gas-phase reaction Ga(NHtBu)3 → Ga(NHtBu)2 + NHtBu by a collision-limit estimate on r2SCAN-D4//PBE0-D3(BJ) (remark: not checked against measurements) => log10(k∞,max/s⁻¹) at 200 °C -13.5, log10(k∞,max/s⁻¹) at 300 °C -7.5, log10(k∞,max/s⁻¹) at 400 °C -3.3
gas-phase reaction AlH2(OiPr) → AlH2 + OiPr by a collision-limit estimate on r2SCAN-D4//PBE0-D3(BJ) (remark: not checked against measurements) => log10(k∞,max/s⁻¹) at 200 °C -32.4, log10(k∞,max/s⁻¹) at 300 °C -23.5, log10(k∞,max/s⁻¹) at 400 °C -17.2
the gas-phase reaction ZnMe(hmds) → ZnMe + hmds, hmds: bis(trimethylsilyl)amido by a collision-limit estimate on ωB97M(2)//PBE0-D3(BJ) (remark: not checked against measurements) => log10(k∞,max/s⁻¹) at 200 °C -25.8, log10(k∞,max/s⁻¹) at 300 °C -17.9, log10(k∞,max/s⁻¹) at 400 °C -12.4
gas-phase reaction Zr(nPr)Cl3 → ZrCl3 + nPr by a collision-limit estimate on CCSD(T)//PBE0-D3(BJ) (remark: not checked against measurements) => log10(k∞,max/s⁻¹) at 200 °C -11.8, log10(k∞,max/s⁻¹) at 300 °C -6.4, log10(k∞,max/s⁻¹) at 400 °C -2.6
gas-phase reaction BMe3 → BMe2 + Me by a collision-limit estimate on CCSD(T)//PBE0-D3(BJ) (remark: not checked against measurements) => log10(k∞,max/s⁻¹) at 200 °C -28.5, log10(k∞,max/s⁻¹) at 300 °C -20.2, log10(k∞,max/s⁻¹) at 400 °C -14.4
gas-phase reaction HfCl4(NHMe2) → HfCl4 + HNMe2 by a collision-limit estimate on CCSD(T)//PBE0-D3(BJ) (remark: not checked against measurements) => log10(k∞,max/s⁻¹) at 200 °C 5.9, log10(k∞,max/s⁻¹) at 300 °C 8.0, log10(k∞,max/s⁻¹) at 400 °C 9.5
gas-phase reaction MoCl4 → MoCl3 + Cl by a collision-limit estimate on CCSD(T)//PBE0-D3(BJ) (remark: not checked against measurements) => log10(k∞,max/s⁻¹) at 200 °C -18.1, log10(k∞,max/s⁻¹) at 300 °C -12.0, log10(k∞,max/s⁻¹) at 400 °C -7.7
gas-phase reaction Ba(nacnac)2 → Ba(nacnac) + nacnac, nacnac: N,N'-dimethyl-2,4-pentanediiminato by a collision-limit estimate on ωB97M(2)//PBE0-D3(BJ) (remark: not checked against measurements) => log10(k∞,max/s⁻¹) at 200 °C -20.0, log10(k∞,max/s⁻¹) at 300 °C -13.0, log10(k∞,max/s⁻¹) at 400 °C -8.0
gas-phase reaction VOI3 → VOI2 + I by a collision-limit estimate on ωB97M-V//PBE0-D3(BJ) (remark: not checked against measurements; unsure, as CCSD(T) disagrees) => log10(k∞,max/s⁻¹) at 200 °C 1.3, log10(k∞,max/s⁻¹) at 300 °C 4.1, log10(k∞,max/s⁻¹) at 400 °C 6.0
gas-phase reaction AuMe(OH2) → AuMe + H2O by a collision-limit estimate on ωB97M(2)//PBE0-D3(BJ) (remark: not checked against measurements) => log10(k∞,max/s⁻¹) at 200 °C 8.1, log10(k∞,max/s⁻¹) at 300 °C 9.4, log10(k∞,max/s⁻¹) at 400 °C 10.4
gas-phase reaction AlBr3(C2H4) → AlBr3 + C2H4 by a collision-limit estimate on ωB97M-V//PBE0-D3(BJ) (remark: not checked against measurements) => log10(k∞,max/s⁻¹) at 200 °C 11.3, log10(k∞,max/s⁻¹) at 300 °C 12.3, log10(k∞,max/s⁻¹) at 400 °C 13.0
gas-phase reaction SnMeF3 → SnMeF2 + F by a collision-limit estimate on r2SCAN-D4//PBE0-D3(BJ) (remark: not checked against measurements) => log10(k∞,max/s⁻¹) at 200 °C -34.0, log10(k∞,max/s⁻¹) at 300 °C -25.0, log10(k∞,max/s⁻¹) at 400 °C -18.6
gas-phase reaction La(OtBu)3 → La(OtBu)2 + OtBu by a collision-limit estimate on ωB97M(2)//PBE0-D3(BJ) (remark: not checked against measurements) => log10(k∞,max/s⁻¹) at 200 °C -30.1, log10(k∞,max/s⁻¹) at 300 °C -21.3, log10(k∞,max/s⁻¹) at 400 °C -15.1
the gas-phase reaction ZnCl2(NHMe2) → ZnCl2 + HNMe2 by a collision-limit estimate on ωB97M(2)//PBE0-D3(BJ) (remark: not checked against measurements) => log10(k∞,max/s⁻¹) at 200 °C 5.5, log10(k∞,max/s⁻¹) at 300 °C 7.5, log10(k∞,max/s⁻¹) at 400 °C 8.9
gas-phase reaction SiCl2(AsH3) → SiCl2 + AsH3 by a collision-limit estimate on r2SCAN-D4//PBE0-D3(BJ) (remark: not checked against measurements; at the collision or kT/h limit) => log10(k∞,max/s⁻¹) at 200 °C 13.0
gas-phase reaction InCl2I → InCl2 + I by a collision-limit estimate on r2SCAN-D4//PBE0-D3(BJ) (remark: not checked against measurements) => log10(k∞,max/s⁻¹) at 200 °C -10.6, log10(k∞,max/s⁻¹) at 300 °C -5.8, log10(k∞,max/s⁻¹) at 400 °C -2.5
the gas-phase reaction CoCl2(tmeda) → CoCl(tmeda) + Cl, tmeda: tetramethylethylenediamine by a collision-limit estimate on ωB97M-V//PBE0-D3(BJ) (remark: not checked against measurements) => log10(k∞,max/s⁻¹) at 200 °C -29.0, log10(k∞,max/s⁻¹) at 300 °C -20.9, log10(k∞,max/s⁻¹) at 400 °C -15.3
gas-phase reaction IrBr4 → IrBr3 + Br by a collision-limit estimate on PBE0-D3(BJ) (remark: not checked against measurements; a ground state's spin is unsure) => log10(k∞,max/s⁻¹) at 200 °C -4.0, log10(k∞,max/s⁻¹) at 300 °C -0.4, log10(k∞,max/s⁻¹) at 400 °C 2.2
gas-phase reaction GeH3(NH2) → GeH3 + NH2 by a collision-limit estimate on ωB97M(2)//PBE0-D3(BJ) (remark: not checked against measurements) => log10(k∞,max/s⁻¹) at 200 °C -21.4, log10(k∞,max/s⁻¹) at 300 °C -14.6, log10(k∞,max/s⁻¹) at 400 °C -9.8
gas-phase reaction SiMe3(CH2tBu) → SiMe3 + CH2tBu by a collision-limit estimate on ωB97M-V//PBE0-D3(BJ) (remark: not checked against measurements) => log10(k∞,max/s⁻¹) at 200 °C -21.3, log10(k∞,max/s⁻¹) at 300 °C -14.0, log10(k∞,max/s⁻¹) at 400 °C -8.9
gas-phase reaction FeCl2 → FeCl + Cl by a collision-limit estimate on ωB97M-V//PBE0-D3(BJ) (remark: not checked against measurements; unsure, as CCSD(T) disagrees; spin-contaminated; a ground state's spin is unsure) => log10(k∞,max/s⁻¹) at 200 °C -33.7, log10(k∞,max/s⁻¹) at 300 °C -24.9, log10(k∞,max/s⁻¹) at 400 °C -18.8
gas-phase reaction [V(OiPr)4]2 → 2 V(OiPr)4 by a collision-limit estimate on ωB97M(2)//PBE0-D3(BJ) (remark: not checked against measurements; a ground state's spin is unsure) => log10(k∞,max/s⁻¹) at 200 °C 11.0, log10(k∞,max/s⁻¹) at 300 °C 12.9
gas-phase reaction [ZnCl(NEtMe)]2 → 2 ZnCl(NEtMe) by a collision-limit estimate on ωB97M(2)//PBE0-D3(BJ) (remark: not checked against measurements) => log10(k∞,max/s⁻¹) at 200 °C 0.2, log10(k∞,max/s⁻¹) at 300 °C 3.8, log10(k∞,max/s⁻¹) at 400 °C 6.2
the gas-phase reaction HfCl3(NH2) → HfCl3 + NH2 by a collision-limit estimate on r2SCAN-D4//PBE0-D3(BJ) (remark: not checked against measurements) => log10(k∞,max/s⁻¹) at 200 °C -30.3, log10(k∞,max/s⁻¹) at 300 °C -22.1, log10(k∞,max/s⁻¹) at 400 °C -16.3